Computed values

Task: estimate the DFT (LDA) result for SrSn3Te4 in Pm-3m, No. 221 (remark: doubtful).
Answer: energy of mixing from SnTe and SrTe in the Fm-3m structure 33.28 meV/atom